Simulation summary

At the DFT (PBEsol) level, antifluorite Na2S in Fm-3m, cubic (P = 3 GPa) shows a bulk modulus of 42 GPa. In the lab, Na2S (antifluorite, Fm-3m) at ambient pressure shows a bulk modulus of 49.4 GPa.

According to AM05, CsCl-type SiRu in Pm-3m has a density of states within about 0.2 eV of the Fermi level of 0.142 states/eV per atom.

According to DFT (PBEsol), zinc blende CdSe has a formation energy of -0.56 eV/atom. In the lab, CdSe (α, P63mc) shows a formation enthalpy of -142.3 kJ/mol (298.15 K, third law evaluation, transpiration vapour pressure).

At the DFT (PBEsol) level, face-centered cubic Pb shows a bulk modulus of 47 GPa. Experiment gives it a bulk modulus of 46 GPa (fcc).